First-principles data

When Li$_2$HCl (space group R$\bar{3}$m) is calculated with PET-OMat-S+D3(BJ) (machine-learned potential), the volume is 12.3 Å³/atom.
When BiSb$_2$As$_5$Te$_6$ (space group Pm) is calculated with r2SCAN, the mean distance from Bi to its 3 nearest neighbours is 2.816 Å and the mean distance from Sb to its 3 nearest neighbours is 2.875 Å.
We ran HSE06 on In substituting for Hg in HgCr2O4 (space group Fd-3m) (1 in 4) (remark: doubtful: the moment doesn't fit the electron count, so bands are partly filled on this k-mesh) and found that its calculated widest gap near the Fermi level is 2.218 eV, its calculated gap between filled and empty levels is 0.000 eV, its net spin moment of the cell is 24.5 μB and its largest spin moment on one atom is 2.963 μB.
In experiments on bulk Ti3Ta (phase not stated), the band gap is 0 eV (a metal, no gap). When Ti$_3$Ta (100) (space group Imm2) (5.6 Å film) is calculated with SOGGA, the calculated band gap is 0.00 eV.